Computed values

gas-phase fragmentation reaction [P(SH)3]⁺ → [SH]⁺ + P(SH)2 | ωB97M-V//ωB97X-D3(BJ) (remark: not checked against measurements) | fragmentation energy at 0 K 4.56 eV